Crystal, Case, Functional, Remark, "Zr 3d5/2 binding energy (referenced to the vacuum level of the adsorbate-free surface, calibrated to one measured line) [eV]"
surface-hydroxylated m-ZrO2(-111) (4.5 OH_br/nm²), "surface Zr atom (bonded to 6 O, and to N of the adsorbate; 1.6 Å below the adsorbate-free surface's top heavy atom) beside intact adsorbed N2H4, areal coverage of 0.75 per square nanometer", HSE06 ΔSCF on r²SCAN+rVV10 geometries, "its lab check passed, but had no case like this; its calibration, in a metal, may not carry over; less sure for a transition metal in a compound", 185.85